DFT results

V4ZnGeC2 (P-6m2) was studied in r2SCAN, where its reflection dip wavelength λ_dip equals 740 nm and its dip reflectivity R_dip equals 52 %.
TiPtAuAl (F-43m) was studied in r2SCAN, where its reflection dip wavelength λ_dip equals 460 nm and its dip reflectivity R_dip equals 39 %.
Within r2SCAN, Ca2Ag5Al5 (Pmmm) is found to have a reflection dip wavelength λ_dip of 670 nm and a dip reflectivity R_dip of 52 %.
MgCo2B2 (Fddd) was studied in r2SCAN, where its reflection dip wavelength λ_dip equals 490 nm and its dip reflectivity R_dip equals 40 %.
Mg4Ag5Ga2 (P2/m) was studied in r2SCAN, where its reflection dip wavelength λ_dip equals 720 nm and its dip reflectivity R_dip equals 74 %.
Mg3RhAu2Ga3 (P-62m) was studied in r2SCAN, where its reflection dip wavelength λ_dip equals 480 nm and its dip reflectivity R_dip equals 48 %.
Co6AlSi (P4/mmm) was studied in r2SCAN, where its reflection dip wavelength λ_dip equals 410 nm and its dip reflectivity R_dip equals 46 %.
La3NbSb5 (P6_3/mcm) was studied in r²SCAN+rVV10, where its reflection dip wavelength λ_dip equals 480 nm and its dip reflectivity R_dip equals 43 %.